First-principles data

Within rev-vdW-DF2, CH3N(CH2)NH2 adsorbed on the Mo (110) facet is found to have a minimum adsorbate–surface C–Mo distance of 2.34 angstrom, a minimum adsorbate–surface N–Mo distance of 2.24 angstrom, a longest intra-adsorbate C-N bond length of 1.50 angstrom and an intra-adsorbate N–N bond length of 1.45 angstrom. Within rev-vdW-DF2, CH3C(CH2)(CH3)NH2 adsorbed on Mo/N-terminated β-Mo2N(001) is found to have a minimum adsorbate–surface C–Mo distance of 2.24 angstrom, a minimum adsorbate–surface N–Mo distance of 2.25 angstrom, a length of the longest C-C bond within the adsorbed species of 1.54 angstrom and an adsorbate C–N bond length of 1.52 angstrom.